Simulation summary

Co2HfGe (Fm-3m) | r2SCAN meta-GGA | ⟨q_Bader⟩(Co) -0.51 e | ⟨q_Bader⟩(Hf) 1.48 e | ⟨q_Bader⟩(Ge) -0.45 e
NiRhGe2 (Pmc21) | r2SCAN meta-GGA | shortest Ni–Ge bond length 2.37 Å | shortest Rh–Ge bond length 2.41 Å